LC-ωPBE-D3(BJ)/SMD//B3LYP-D4 gives the aqueous oxidation of the Si-Si bond of Si(SiH3)3-SiH3 (a cluster model of silicon) by H2O2 (3 further explicit waters, etchant at 1 mol/L, multistep oxidation) (remark: this method missed its lab check; the change with temperature is unreliable) a per-bond log10 TST rate (rate in s⁻¹) for 1 M etchant at T = 80 °C of -10.7. ωB97M-V/C-PCM//B3LYP-D4 predicts that the oxidation of Si(GeH3)2(OH)–GeH3 (SiGe model cluster) at the Si–Ge bond by CH3COOOH(aq) (3 extra explicit H2O, [etchant] = 1 M, multistep oxidation pathway) (remark: this method missed its lab check; the change with temperature is unreliable; ωB97M-V's barriers for Ge and SiGe are far above those from measured etch rates) has a per-bond log10 TST rate (rate in s⁻¹) for 1 M etchant at T = 80 °C of -2.7. r2SCAN-D4/SMD//B3LYP-D4 gives the aqueous oxidation of the Si-As bond of SiH2(OH)-AsH2 (a cluster model of arsenic-doped silicon) by H2O2 (3 extra explicit H2O, [etchant] = 1 M, multistep oxidation pathway) (remark: this method missed its lab check; the change with temperature is unreliable) a per-bond log10 TST rate (rate in s⁻¹) for 1 M etchant at T = 80 °C of 3.0. LC-ωPBE-D3(BJ)/SMD//B3LYP-D4 gives the wet-etch step in which aqueous HF2⁻ cleaves GeF3-H at the Ge-H bond (associative attack at 1 molar etchant, with 3 more water molecules included explicitly) (remark: this method missed its lab check; the change with temperature is unreliable; ωB97M-V's barriers for Ge and SiGe are far above those from measured etch rates) a per-bond log10 TST rate (rate in s⁻¹) for 1 M etchant at T = 80 °C of 3.9.